A surface Hf atom (bonded to 7 O and F; 5.5 Å below the adsorbate-free surface's top heavy atom) beside intact adsorbed NMe3 on fluorinated monoclinic HfO2(-111), with 18.3 F per nm² (coverage 0.76 per nm²) was studied in PBEsol ΔSCF on r2SCAN+rVV10 geometries (remark: its lab check passed, but had no case like this; the surface is metastable, as it has a lower form; its calibration, in a metal, may not carry over; a bond of the surface opens; less sure for a transition metal in a compound), where its E<sub>B</sub>(Hf 4f7/2) (adsorbate-free surface E<sub>vac</sub> = 0, calibrated to one experimental line) equals 23.39 eV.